First-principles data

t-HfO2 (100) slab in vacuum (P42/nmc, 8 cation layers), indexed on a 3.6 × 3.6 × 5.2 Å cell, with 3 × (O replaced by NH) on each face per 37 Å² cell; LDA on r2SCAN+rVV10 geometries (remark: not checked against measurements); bulk energy of the parent phase with respect to monoclinic P21/c bulk: 114.6 meV per cation
gas-phase reaction SnCl3(OAc) → SnCl3 + OAc; a collision-limit estimate on r2SCAN-D4//PBE0-D3(BJ) (remark: not checked against measurements); common logarithm of an upper bound on the high-pressure-limit rate constant in s⁻¹ at 200 °C: -15.2; common logarithm of an upper bound on the high-pressure-limit rate constant in s⁻¹ at 300 °C: -9.1; common logarithm of an upper bound on the high-pressure-limit rate constant in s⁻¹ at 400 °C: -4.8
4H-SiC(0001), with one H on each top Si atom, after adsorbing 1.0 O per nm², 0.98 nm² cell; r2SCAN+rVV10 (remark: on the hexagonally stacked one of this polytype's two terraces); Q_Bader (mean, before modification) of surface Si that ends up bonded to 1 added O: 2.87 e; average Bader charge on surface Si atoms with 1 added O, after surface modification: 3.03 e; mean Si–C back-bond length before modification, for back bonds that stay intact, surface Si bonded to 1 of the added O: 1.879 Å; average length of the unbroken Si–C back bonds after surface modification, for surface Si atoms with 1 added O attached: 1.874 Å
Co at the Ir(111)‖3C-SiC(111) coincidence interface, SiC being Si-terminated, one solute atom per 0.77 nm², matched at 4:3 surface cells, rotated by 30°, SiC strained by 1.9% and 1.9%; DFT (r2SCAN) (remark: this method missed its lab check; an idealized interface, with no sites tried inside the SiC; the conductor would break within itself first); Rice-Wang embrittlement energy per solute atom, signed negative for embrittlers and positive for cohesion enhancers, solute ending up on the Ir fracture surface: -0.08 eV; ΔW_sep (solute on the Ir fracture surface): -0.02 J m-2
CH3OH on Ru(10-15); rev-vdW-DF2 (remark: this method missed its lab check); adsorbate binding energy (negative = attractive): -1.02 eV; reaction energy to form it from the gases CH4, H2O and H2: 0.15 eV
Br/Si(100), coverage 10.2 Br nm⁻², adsorbed on the clean p(2×2) buckled-dimer reconstruction, 1.18 nm² cell; HSE06//r2SCAN+rVV10 (remark: a rebuilt layer, which a real surface needn't reach; r2SCAN+rVV10 missed its lab check on level shifts); ΔV_vac relative to the unmodified surface, referenced to the bulk-like potential in the slab interior: 0.62 eV
Hf0.5Zr0.5O2 with the monoclinic P21/c structure, Sb acceptors on 18.8% of the cation sublattice, O-site vacancies (4.69%) providing charge compensation, stress-free, one quasi-random Hf13Zr13Sb6O61 cell; DFT (LDA); tr(ε^S)/3 (static, relative): 21.3; lowest principal clamped static permittivity ε^S: 18.2; intermediate principal low-frequency dielectric constant at constant strain, ionic plus electronic: 21.4; maximum principal static dielectric constant, strain-clamped: 24.2
a-InGaZnO4 (6.9 OH/nm²), reaction [C4H9S]* + Ru(EtCp)2 → EtCp* + [C4H9S]Ru(EtCp) (Ru(EtCp)2 = bis(ethylcyclopentadienyl)ruthenium) at a full inhibitor layer of butanethiol (bound by BuSH + OH* → C4H9S* + H2O; 5.2 per nm²), less one molecule per cell,, 1.16 nm² cell, gas at 10 Pa; transition-state theory on r2SCAN+rVV10 (remark: not checked against measurements; a lower path may exist; from a constrained structure, not a true saddle; one patch of a glass that a learned potential made; the final products' energy is unknown; the slab has a lower form; with estimated vibrations); log10 of the net rate per site in s⁻¹ at 150 °C, ignoring competing reactions: -47.9; log10 of the net rate per site in s⁻¹ at 250 °C, ignoring competing reactions: -39.1; log10 of the net rate per site in s⁻¹ at 350 °C, ignoring competing reactions: -33.1
Bi diffusion along the Σ9 (221)[1-10] symmetric tilt grain boundary in fcc Cu; DFT (PBEsol) (remark: the same calculation in r2SCAN missed its lab check; may depend on the cell's width); activation energy Q for diffusion parallel to [11-4], incl. any defect formation: 1.83 eV; activation energy difference relative to bulk diffusion, along the easiest direction: -0.47 eV; activation enthalpy of s·δ·Dgb relative to volume diffusion, lowest-energy direction: -1.63 eV
interfacial Ti in the Mo(110)/N-TaN(0001) coincidence interface (N-terminated TaN, WC structure type), one solute atom per 1.05 nm², matched at 15:14 surface cells, rotated by 0.4°, TaN strained by 1.4% and -0.7%; RPBE (remark: the same calculation in r2SCAN missed its lab check; an idealized interface, with no sites tried inside the TaN; the fracture surfaces are metastable); Rice-Wang ΔW_sep per solute, solute retained on the cleaved TaN surface (< 0 embrittling): -1.96 eV
tellurobismuthite (Bi2Te3), point defect C_i; r2SCAN+rVV10 with HSE06 band edges (remark: a lower state may be missing; a further charge may be stable; this method missed its lab check); lower limit of the stable charge states: -2 e
AlN, point defect Mn_Al, charge -1, 5 unpaired electrons, no free-carrier scattering, 1e20 defects/cm³; HSE06 (partly with r2SCAN force constants) + T-matrix and Boltzmann transport (remark: the same calculation in r2SCAN missed its lab check on dopants that give free carriers; the defect's scattering is probably a little low; leaves out scattering by the defect's spin or reorientation); mean phonon-defect scattering rate τ⁻¹ at 2 THz from the force-constant perturbation VK alone: 0.17 ns⁻¹; mean phonon-defect scattering rate τ⁻¹ at 3 THz from the force-constant perturbation VK alone: 0.93 ns⁻¹; mean phonon-defect scattering rate τ⁻¹ at 4 THz from the force-constant perturbation VK alone: 3.5 ns⁻¹; mean phonon-defect scattering rate τ⁻¹ at 6 THz from the force-constant perturbation VK alone: 67 ns⁻¹; mean phonon-defect scattering rate τ⁻¹ at 8 THz from the force-constant perturbation VK alone: 75 ns⁻¹; mean phonon-defect scattering rate τ⁻¹ at 12 THz from the force-constant perturbation VK alone: 59 ns⁻¹
monoclinic ZrO2, Al_Zr–N_O pair, charge +2, on the O site with 3 Zr at 2.05 to 2.16 Å, atom: N with 2 O at 1.42 to 1.46 Å, 1 Al at 1.90 Å and 1 Zr at 2.45 Å, part of the defect; r2SCAN ΔSCF (remark: such values missed their lab check); N 1s binding energy minus that of nitrogen substituting for oxygen in charge state -1: 5.86 eV; initial-state term of ΔEB(N 1s) (reference: N on the O site, defect charge -1): 5.05 eV; N 1s XPS shift due to final-state effects (referenced to nitrogen substituting for oxygen in the -1 charge state): 0.81 eV
HfZrO4 (Pc), Ar interstitial migration, an ordered alloy, path: the lowest for long-range travel along one line, charge 0; DFT (PBEsol) (remark: depends on the cell's size; a rival form or path lies close; not checked against measurements); activation volume for migration (positive when the barrier increases with pressure): -0.8 Å³; slope of migration energy vs. tensile biaxial strain in the (001) plane: 116 meV/%; strain derivative of the migration barrier for uniaxial stress along [100] (tensile strain positive): 56 meV/%
amorphous oxide of In and Zn in the atomic ratio 1:2, O atom (bonded to 1 In and 3 Zn; 3.28 Å from the defect) at an O vacancy holding two H (charge 0; as two H on metals; the missing O was bonded to 4 In; nearest metals In at 2.3 Å, In at 2.6 Å, In at 2.6 Å, In at 2.8 Å and Zn at 3.0 Å); HSE06 on r2SCAN geometries (remark: such values missed their lab check; a learned potential made the glass); nuclear quadrupole coupling constant C_Q of ¹⁷O: -2.39 MHz
pristine molybdenum (110) substrate, O atom (bonded to C, and to 3 Mo of the surface) of intact adsorbed tBuCOOH, coverage 0.89 per nm²; r2SCAN on r2SCAN+rVV10 geometries; ground-state Bader charge of O: -1.17 e; Bader charge of O with the core hole (hole charge included): -0.77 e; Bader electrons gained by the adsorbate upon core-hole creation (overestimates the charge transfer): 0.61
short-circuited TiN(111)/Hf0.5Zr0.5O2(001)/TiN(111) capacitor with a polar Pca2_1 film and Ti-terminated electrodes, 8 cation planes thick, ordered alloy, at -1% biaxial strain, rock-salt TiN strained to fit the film, abrupt single-domain model, polarization counted from cubic fluorite, planes counted from the interface that the polarization points away from; r2SCAN+rVV10 (remark: not checked against measurements); cation–anion polar displacement along the film normal in cation plane 2: 0.28 Å; cation–anion polar displacement along the film normal in cation plane 3: 0.29 Å; cation–anion polar displacement along the film normal in cation plane 4: 0.29 Å; cation–anion polar displacement along the film normal in cation plane 5: 0.30 Å; cation–anion polar displacement along the film normal in cation plane 6: 0.30 Å; cation–anion polar displacement along the film normal in cation plane 7: 0.29 Å
H loss from cyclo[CH2CH2CH2CH2CH2CH2]* to the surface, giving cyclo[CH2CH2CH2CH2CH2CH]* + H*, on W(110); harmonic transition-state theory on r2SCAN+rVV10//rev-vdW-DF2 (remark: the same calculation in rev-vdW-DF2 missed its lab check on barriers); log10 of the forward rate coefficient in s⁻¹ at 200 °C: 6.9; log10 of the forward rate coefficient in s⁻¹ at 300 °C: 7.9; log10 of the forward rate coefficient in s⁻¹ at 400 °C: 8.6; 300 °C reverse rate constant per site at unit coverages, log10(k/s⁻¹): 2.8; log₁₀ of the surface reaction probability per collision from the gas phase at 300 °C: -0.7
gaseous GeMe2F, name: fluorodimethylgermanium; ωB97M-V without VV10//ωB97X-D3(BJ); permanent dipole moment (PDM): 2.67 D
gas-phase electron-impact dissociative ionization Rh(PF3) + e⁻ → Rh⁺ + PF3 + 2e⁻; ωB97M-V//ωB97X-D3(BJ) (remark: not checked against measurements; an atom's spin-orbit lowering may be too small); thermodynamic energy threshold E_thr at 0 K: 9.38 eV
amorphous In-Ga-Zn oxide (In:Ga:Zn = 4:2:3), O atom (neighbours Zn at 1.93 Å (which has 4 O), Zn at 2.01 Å (4 O), In at 2.17 Å (6 O), In at 2.24 Å (6 O)), defect-free, quenched sample 1, 1 eV broadening, energy scale calibrated to ZnO's measured peak; LAK with a full core hole on r2SCAN geometries (remark: not checked against measurements; a learned potential made the glass); σ_peak (O K-edge absorption, 1st of 2 peaks): 0.93 Mb; O K-edge XAS intensity at the top of peak 2 of 2 (as a cross section): 1.00 Mb
bare Rh(111), C atom (bonded to H and 2 O) of intact adsorbed HCOOH, coverage 1.01 per nm²; r2SCAN ΔSCF on r2SCAN+rVV10 geometries (remark: at best metastable, as a reacted form is lower); C 1s core-electron binding energy (CEBE) from EF on a scale anchored to one measured line: 287.52 eV
hydrogen loss from adsorbed SiHN(CH3)2 (SiHN(CH3)2* → SiN(CH3)2* + H*) on the Si/Ti-terminated C54-TiSi2(131) slab with bulk axes a < b < c; RPBE//rev-vdW-DF2 (remark: not checked against measurements); reaction energy at infinite separation of the adsorbed species: 0.01 eV
cubic Sc2O3, point defect Si_i; DFT (r2SCAN); distance between Si and its nearest neighbor O in the +4 charge state: 1.62 Å; distance between Si and its nearest neighbor O in the +2 charge state: 1.70 Å; distance between Si and its nearest neighbor O in the 0 charge state: 1.69 Å; distance between Si and its nearest neighbor O in the -1 charge state: 1.69 Å; distance between Si and its nearest neighbor O in the -2 charge state: 1.71 Å
interstitial H atom near the interface of a SiO2 layer on Si(001), 7.1 Å into the Si from interface 1, bonded to 2 Si at charge +1, bonded to 1 Si at charge -1; hybrid DFT (HSE06) (remark: one site in one model; a metastable level; its depth differs with its charge; this method missed its lab check; includes rebonding); vertical transition level relative to the Si valence band maximum, q = -1 → 0: 0.34 eV; Franck-Condon relaxation energy in charge state 0 after the vertical transition from -1: 0.33 eV; mass-weighted displacement ΔQ between charge states 0 and -1: 5.1 amu^½ Å
Ga(HCO3)(OH)(H2O)4⁺ (aq), octahedral, singlet, ligand bound by 1 O, protonated at O; ligand, in any protonation state: carbonate; B3LYP-D4/C-PCM with no outer waters; maximum harmonic frequency ω_max: 3818 1/cm
amorphous HfO2/amorphous SiO2 stack sandwiched between TiN(001) electrodes with 1.7 additional oxygen atoms/nm², O atom (bonded to 3 Hf at 2.06 to 2.15 Å; 3.6 Å from the defect's centre; 4.5 Å into the amorphous HfO2 from the electrode's outer plane) at Ti on Hf's site (2.1 Å into the amorphous HfO2 from the electrode's outer plane) in a stack; r2SCAN ΔSCF (remark: atoms' shifts narrowly missed their lab check; one small model of the interface; includes a wider rearrangement of the stack; the shift's zero is unsure by a few tenths of an eV); ΔEB(O 1s) relative to the mean EB 3 to 5.5 Å from the metal in amorphous HfO2 without the defect: -0.19 eV
gas-phase reaction CH3Br → CH2Br + H; a collision-limit estimate on CCSD(T)//PBE0-D3(BJ) (remark: not checked against measurements); common logarithm of an upper bound on the high-pressure-limit rate constant in s⁻¹ at 200 °C: -29.0; common logarithm of an upper bound on the high-pressure-limit rate constant in s⁻¹ at 300 °C: -20.8; common logarithm of an upper bound on the high-pressure-limit rate constant in s⁻¹ at 400 °C: -15.1
the aqueous equilibrium [Ce(SO4)2(H2O)6]⁻ ⇌ [Ce(SO4)2(OH)(H2O)5]²⁻ + H⁺, ligand, in any protonation state: sulfate; PBE0-D3(BJ)/SMD//B3LYP-D4 with no outer waters and a literature proton hydration energy (remark: the same calculation in ωB97M-V/SMD missed its lab check; the method's mean absolute error on like measurements is 4.1 log units); acid dissociation constant (pKa) at 25 °C: 14.8
electron-induced heterolytic dissociation CH2NH2 → NH2⁻ + CH2⁺ in the gas phase, parent molecule: aminomethyl radical; B2GP-PLYP-D3(BJ)//ωB97X-D3(BJ) (remark: not checked against measurements); thermodynamic energy threshold E_thr at 0 K: 13.91 eV
Al/Ru-terminated RuAl(110) slab with P substituted for one of its top-layer Ru atoms; rev-vdW-DF2; height of the phosphorus atom over the uppermost atoms of the pristine surface: -0.20 Å; displacement Δr of P from its nominal lattice site: 0.26 Å; shortest P–Al distance: 2.50 Å; shortest P–Ru distance: 2.64 Å; q_Bader(P): -1.15 e; maximum displacement of the host atoms: 0.18 Å
near-interface trivalent germanium (two Ge back bonds, one O back bond), Al2O3 on Ge(001), 0.3 Å into the Ge from interface 2, the lower (001) face of Ge against Al2O3, total charge 0, reaction: Ge• + H2O → Ge-OH + H; LC-ωPBE (remark: one path at one site in one model; the bonds that change differ from those named; the released atom ends up bonded, not free; not checked against measurements); final-state energy on the reaction path, measured from the unreacted neutral dangling bond and isolated H2O: 0.50 eV